Simulation summary

| Formula | Method | Result |
|---|---|---|
| the gas-phase abstraction Zn(C2H5)2 + OH → Zn(CH3CH)(C2H5) + H2O | ωB97X-D3(BJ) | q_Hirshfeld(Zn) in product 1 0.45 e; interatomic distance R(O-H) of the newly created bond in the second product 0.96 Å; Mayer bond order between the newly bonded O and H atoms in the second product 1.00; partial atomic charge of oxygen in the second product (Hirshfeld method) -0.33 e |
| H + ZnCl2 → HCl + ZnCl (abstraction, gas phase) | ωB97X-D3(BJ) | q_Hirshfeld(Zn) in product 1 0.33 e; interatomic distance R(H-Cl) of the newly created bond in the second product 1.28 Å; Mayer bond order between the newly bonded H and Cl atoms in the second product 0.99 |
| the gas-phase abstraction Zn(C2H5)2 + H → Zn(CH3CH)(C2H5) + H2 | ωB97X-D3(BJ) | q_Hirshfeld(Zn) in product 1 0.45 e; newly formed H–H bond length in the second product 0.76 Å; Mayer bond order between the two newly bonded H atoms of the second product 1.00 |